First-principles data

the study of a defect (r2SCAN, against HSE06's band edges) gives Sc on Sn's site in MgBeSn2P4 in I-4 a defect formation energy E_f (E_F at midgap, most favorable chemical potentials) of 1.63 eV and a defect formation energy E_f (most stable site, E_F at mid-gap, growth conditions favoring the defect) of 1.63 eV.
the RPA on parting layers (on PBEsol's orbitals, with r2SCAN+rVV10's spacing and relaxation) predicts that αII-vanadyl phosphate has an exfoliation energy in the random phase approximation of 19.8 meV/Å².
HSE06 gives cadmium orthoborate in P-1 a calculated E_g of 3.4 eV.
r2SCAN gives Zn4OF6 in P4_2/nmc a magnetic moment per atom of 0.0 μB per atom.
r2SCAN predicts that the (131) surface of Zr3GeSi in Cmmm (remark: on (131), with the saddle 1.14 eV below the gas) has an energy barrier for dissociating gaseous H2O on the surface (r²SCAN) of 0.00 eV.
r2SCAN+rVV10 gives Nd5As2O10Cl in C2/m an electron density-of-states effective mass of 0.79 mₑ, a density of states effective mass of holes m_dh of 6.14 mₑ, a smallest splitting between the lowest and next conduction bands near the conduction band minimum of 0.30 eV, a lightest principal electron mass of 0.72 mₑ, a largest principal value of the conduction-band effective mass tensor of 0.94 mₑ and an energy of the lowest opposite-spin conduction state above the conduction band minimum of 0.00 eV.
r2SCANh gives yttrium scandium selenide (YScSe2) in R3m a ρ_calc of 5.46 g/cm3 and a ΔE vs. competing phases of 1 meV per atom.
r2SCAN predicts that half-Heusler yttrium platinum bismuthide has a magnetic moment per atom of 0.0 μB per atom.